Simulation summary

r2SCAN meta-GGA gives a Ga vacancy near the Al₂O₃/In₀.₅Ga₀.₅As(001) (As-terminated) interface (d = 5.4 Å from interface 2 into In₀.₅Ga₀.₅As, bottom As-terminated (001) face of In₀.₅Ga₀.₅As facing Al₂O₃, 4-fold As coordination) (remark: one site in one model; shallow levels aren't counted; the defect moves or rebonds away from this site) a lowest-energy charge state over the entire In₀.₅Ga₀.₅As bandgap of 1 e.